Computed values

At the r²SCAN+rVV10 level, orthorhombic TiAt$_{2}$Br (space group Amm2, no. 38) shows an electron effective mass of 3.50 m0.
According to r²SCAN+rVV10, orthorhombic PbInBr$_{2}$Cl (space group Cmcm, no. 63) has an electron effective mass of 0.46 m0.
According to r²SCAN+rVV10, monoclinic Rb$_{3}$LaPm$_{2}$Te$_{6}$ (space group C2/m, no. 12) has an electron effective mass of 0.53 m0.
At the r²SCAN+rVV10 level, monoclinic Tl$_{2}$Ag$_{2}$HfTe$_{4}$ (space group C2/m, no. 12) shows an electron effective mass of 0.35 m0.
According to DFT (r2SCAN), monoclinic IrAsTe (space group P2$_{1}$/c, no. 14) has an electron effective mass of 0.47 m0.
According to r²SCAN+rVV10, TbBiBr6 (space group C2) has an electron effective mass of 2.00 m0.
At the r²SCAN+rVV10 level, trigonal CsGaBiH (space group P3m1, no. 156) shows an electron effective mass of 0.02 m0.
According to r²SCAN+rVV10, CsMnS2 (space group C2/c) has an electron effective mass of 1.20 m0.
According to r²SCAN+rVV10, monoclinic Rb$_{2}$CaUSe$_{4}$ (space group P2/m, no. 10) has an electron effective mass of 3.60 m0.
At the DFT (r2SCAN) level, high-pressure UO$_{3}$ shows an electron effective mass of 36.00 m0.
According to r²SCAN+rVV10, rhombohedral Sr$_{3}$Sb$_{2}$Te$_{2}$S$_{4}$ (space group R$\bar{3}$m, no. 166) has an electron effective mass of 0.26 m0.
At the DFT (r2SCAN) level, monoclinic Y(SO$_{4}$)(OH) (space group P2$_{1}$/c, no. 14) shows an electron effective mass of 7.20 m0.
At the DFT (r2SCAN) level, tetragonal La$_{2}$YbS$_{4}$ (space group I$\bar{4}$2d, no. 122) shows an electron effective mass of 0.77 m0.
At the DFT (r2SCAN) level, Pu2PoO6 (space group P-3m1) shows an electron effective mass of 14.00 m0.
According to r²SCAN+rVV10, orthorhombic NbF$_{5}$ (space group Pnma, no. 62) has an electron effective mass of 4.90 m0.
According to DFT (r2SCAN), CsBaPaO4 (space group I4mm) has an electron effective mass of 25.00 m0.
At the r²SCAN+rVV10 level, monoclinic RbCuTeBr$_{6}$ (space group C2, no. 5) shows an electron effective mass of 3.90 m0.
At the r²SCAN+U+rVV10 level, cubic Cs$_{4}$Mn$_{3}$InCl$_{12}$ (space group Im$\bar{3}$m, no. 229) shows an electron effective mass of 2.90 m0.
At the r²SCAN+U level, monoclinic KMg$_{2}$MoF$_{8}$ (space group C2/m, no. 12) shows an electron effective mass of 0.59 m0.
At the r²SCAN+U level, CoRh2TiO6 (space group R3) shows an electron effective mass of 2.50 m0.
According to r²SCAN+rVV10, orthorhombic Tl$_{2}$CuNbS$_{4}$ (space group Fddd, no. 70) has an electron effective mass of 0.88 m0.
According to DFT (r2SCAN), orthorhombic CaAl$_{2}$SiN$_{4}$ (space group Pmn2$_{1}$, no. 31) has an electron effective mass of 0.44 m0.
At the r²SCAN+U level, monoclinic Li$_{3}$Ti$_{2}$V$_{2}$O$_{8}$ (space group C2/m, no. 12) shows an electron effective mass of 1.70 m0.
According to DFT (r2SCAN), K3AsF6 (space group P21/c) has an electron effective mass of 2.00 m0.